Calculated properties

compound & space group & case & theory & result & lab value \\
\hline
cubic Laves phase uranium dialuminide & - & - & HISS & theoretical band-gap energy 0.00 eV & band gap = 0 eV (a metal, no gap) \\
Mg4HgPbSe4Te2 & Cm & +1.5% biaxial strain in the (010) plane & PBEsol & conduction-band effective mass 0.22 mₑ & - \\
IrNiAg3Ru2 & Cm & - & r2SCAN & density of states N(E) averaged over approximately E_F ± 0.2 eV 0.783 states/eV per atom; spin polarization near the Fermi level -12.54 %; highest spin magnetic moment among all atomic sites 1.742 μB & - \\
TiAl6 & C2/m & - & HSE06 & density of states N(E) averaged over approximately E_F ± 0.2 eV 0.484 states/eV per atom; modulus of rigidity (Hill average) 24.60 GPa; isotropic Young's modulus in the Voigt–Reuss–Hill (VRH) scheme 67.69 GPa; Poisson's ratio (Hill) 0.376; longitudinal acoustic velocity (polycrystalline average) 6.389 km/s; polycrystalline transverse sound velocity 2.848 km/s & - \\
Nb4Cr2IrRh & P4/mmm & - & PBEsol+SOC & density of states N(E) averaged over approximately E_F ± 0.2 eV 0.721 states/eV per atom & - \\
HfTi2Cr2N5 & R3m & -3.6% (10-10) biaxial strain & LDA (VWN) & theoretical band-gap energy 0.00 eV & - \\
Sr2SnPbO6 & C2/m & - & MACE-MPA-0 (machine-learned potential) & modulus of rigidity (Hill average) 55.85 GPa; isotropic Young's modulus in the Voigt–Reuss–Hill (VRH) scheme 146.1 GPa; Poisson's ratio (Hill) 0.308; longitudinal acoustic velocity (polycrystalline average) 5.440 km/s; polycrystalline transverse sound velocity 2.867 km/s; Debye temperature from elastic wave velocities 390.5 K & - \\
CaMnRhP2 & I-4m2 & - & MACE-MPA-0 (machine-learned potential) & incompressibility 87 GPa & - \\